Computed values

Within Boltzmann equation in r2SCAN, Mg3Ti2O7 [Cmc21] is found to have an off-diagonal fraction κ_OD/κ_L at 300 K (BTE, r2SCAN) of 27.82 %, a κ_L,max/κ_L,min at 300 K (r2SCAN, BTE) of 1.13, a smallest eigenvalue of the κ_L tensor at 300 K (r2SCAN-BTE) of 3.59 W/(m·K), a r2SCAN BTE mode-averaged phonon linewidth normalized by frequency at 300 K of 3.18 %, an average lattice thermal conductivity at 300 K from the Boltzmann transport equation with r2SCAN of 3.79 W/(m·K) and an average lattice thermal conductivity at 300 K for a grain size of 20 nm (r2SCAN) of 2.42 W/(m·K).

SrAlSi [P-6m2] was studied in PBEsol, where its average volume per atom equals 24.1 A^3/atom.

Ba3BiRuIrO9 [Cc] was studied in r2SCAN, where its average volume per atom equals 15.1 A^3/atom.

Within r2SCAN, SrPd2Sn2 [P21/m] is found to have an average volume per atom of 23.3 A^3/atom.